Simulation summary

NiAl(110) (clean surface), C atom (in C4F4; bonded to F and C, and to Ni and Al of the surface) of reacted hexafluorobutadiene (split into 2 × F (on Al) and C4F4 (on Al and Ni)), areal coverage of 1.08 per square nanometer by r2SCAN+rVV10 (remark: other products may be lower) -> C–F bond length 1.37 Å, d(C–C) 1.38 Å, adsorbate–surface C–Ni bond length 1.91 Å, adsorbate–surface C–Al bond length 2.25 Å, vertical position with respect to the top non-H surface atom prior to adsorption 1.6 Å